Task: estimate the DFT-PBE result for B4ScTa (space group Pmmm).
Answer: formation energy -0.90 eV/atom

Task: estimate the DFT-r2SCAN result for NaAcPd2 (space group Fm-3m).
Answer: formation energy -0.44 eV/atom